RPBE on r²SCAN geometries run on substitutional copper on an hafnium site in a-Hf41Si11N48, averaged over the different sites (remark: not checked against measurements; a learned potential made the glass; some hops differ from the host atom's; sites were chosen for an easy hop of the host's atom) finished: Eb(solute–V_Hf), neighbouring pair, positive for attraction = -0.43 eV, Ea(vacancy hop) − Ea(Hf self-hop), from barrier difference minus vacancy binding = -0.55 eV
r2SCAN run on substitutional rhodium on an hafnium site in a-Hf41Si11N48, averaged over the different sites (remark: not checked against measurements; a learned potential made the glass; some hops differ from the host atom's; some hops don't start from their lowest state; sites were chosen for an easy hop of the host's atom) finished: Eb(solute–V_Hf), neighbouring pair, positive for attraction = -0.98 eV, Ea(vacancy hop) − Ea(Hf self-hop), from barrier difference minus vacancy binding = 0.05 eV